DFT results

Formula, System, Method, Remark, Result
"1.3×10²¹ cm⁻³ N-doped SiC (polytype 4H, P63mc, Si-site dopant fraction 2.78%)", "periodically repeated neutral dopants, k site coordinated by 4 C, r2SCAN lattice constants of the pristine host, site symmetry m, no SOC", TASK on r2SCAN geometries, "not checked against measurements; another form is close in energy, and other methods may prefer it; the valence band edge is ill-defined", shift on doping of the lowest level into which the valence band edge splits (minority spin) -0.342 eV; spectral weight of the lowest level into which the valence band edge splits (minority spin) 17 %; shift on doping of the second-lowest level into which the valence band edge splits (minority spin) 0.020 eV; spectral weight of the second-lowest level into which the valence band edge splits (minority spin) 48 %; shift on doping of the third-lowest level into which the valence band edge splits (minority spin) 0.653 eV; spectral weight of the third-lowest level into which the valence band edge splits (minority spin) 24 %
"Ge-doped GaAs (F-43m, 8.1×10²⁰ cm⁻³, 3.7% of As sites substituted)", "periodically doped with neutral impurities, r2SCAN cell parameters from before doping, excluding SOC", r²SCAN, not checked against measurements, shift on doping of the lowest level into which the valence band edge splits -0.552 eV; spectral weight of the lowest level into which the valence band edge splits 9 %; shift on doping of the second-lowest level into which the valence band edge splits 0.157 eV; spectral weight of the second-lowest level into which the valence band edge splits 90 %
crystalline InGaZnO4 (R3m) at a substitutional Zr doping level of 3.1×10²¹/cm³ (Zn-site fraction 25%), "Ga/Zn layer-ordered crystal, periodic neutral dopants, pristine r2SCAN cell, no SOC", HSE06 on r2SCAN geometries, not checked against measurements; the valence band edge is ill-defined, shift on doping of the lowest level into which the valence band edge splits -2.353 eV; spectral weight of the lowest level into which the valence band edge splits 7 %; shift on doping of the second-lowest level into which the valence band edge splits -1.086 eV; spectral weight of the second-lowest level into which the valence band edge splits 30 %; shift on doping of the third-lowest level into which the valence band edge splits -0.388 eV; spectral weight of the third-lowest level into which the valence band edge splits 20 %
Si3Ge (space group P-4m2) in which In replaces 1.04% of the Si atoms (3.8×10²⁰ cm⁻³), "ordered alloy, periodic array of neutral dopants, site beside 2 Si and 2 Ge, at the undoped r2SCAN lattice, site symmetry mm2, no spin-orbit coupling", TASK on r2SCAN geometries, "not checked against measurements; another form is close in energy, and other methods may prefer it", shift on doping of the lowest level into which the valence band edge splits -0.436 eV; spectral weight of the lowest level into which the valence band edge splits 9 %; shift on doping of the second-lowest level into which the valence band edge splits 0.110 eV; spectral weight of the second-lowest level into which the valence band edge splits 44 %; shift on doping of the third-lowest level into which the valence band edge splits 0.157 eV; spectral weight of the third-lowest level into which the valence band edge splits 41 %
"Ge-doped InAs (F-43m, 6.6×10²⁰ cm⁻³, 3.7% of As sites substituted)", "periodic dopant array, charge state q = 0, cell fixed to the undoped r2SCAN+rVV10 lattice, no SOC", LAK on r2SCAN geometries, not checked against measurements, shift on doping of the lowest level into which the valence band edge splits -0.407 eV; spectral weight of the lowest level into which the valence band edge splits 13 %; shift on doping of the second-lowest level into which the valence band edge splits 0.160 eV; spectral weight of the second-lowest level into which the valence band edge splits 86 %
"cubic SiC (3C, F-43m) with 3.12% of the carbon atoms replaced by antimony (1.5×10²¹ cm⁻³)", "periodically doped with neutral impurities, r2SCAN cell parameters from before doping, excluding SOC", r²SCAN, not checked against measurements, shift on doping of the lowest level into which the valence band edge splits -0.477 eV; spectral weight of the lowest level into which the valence band edge splits 43 %; shift on doping of the second-lowest level into which the valence band edge splits 0.402 eV; spectral weight of the second-lowest level into which the valence band edge splits 54 %
InP (F-43m) with Si on 6.25% of the P sites (1.2×10²¹ cm⁻³), "periodic array of neutral dopants, at the undoped r2SCAN+rVV10 lattice, no spin-orbit coupling", r²SCAN, not checked against measurements, shift on doping of the lowest level into which the valence band edge splits -0.625 eV; spectral weight of the lowest level into which the valence band edge splits 11 %; shift on doping of the second-lowest level into which the valence band edge splits 0.232 eV; spectral weight of the second-lowest level into which the valence band edge splits 88 %
GaN (P63mc) with Ge on 2.78% of the N sites (1.2×10²¹ cm⁻³), "periodic array of neutral dopants, at the undoped r2SCAN lattice, no spin-orbit coupling", TASK on r2SCAN geometries, not checked against measurements; the valence band edge is ill-defined, shift on doping of the lowest level into which the valence band edge splits (majority spin) -0.137 eV; spectral weight of the lowest level into which the valence band edge splits (majority spin) 75 %; shift on doping of the second-lowest level into which the valence band edge splits (majority spin) 1.130 eV; spectral weight of the second-lowest level into which the valence band edge splits (majority spin) 18 %